clean Cu(111) surface, surface Cu atom (bonded to 9 Cu, and to Cl of the adsorbate; 0.1 Å above the adsorbate-free surface's top heavy atom) beside intact adsorbed CH3Cl, surface coverage 1.14 nm⁻²; r²SCAN+rVV10; shortest bond length Cu-Cu 2.54 Å; longest bond length Cu-Cu 2.55 Å; bond length Cu-Cl (to the adsorbate) 2.52 Å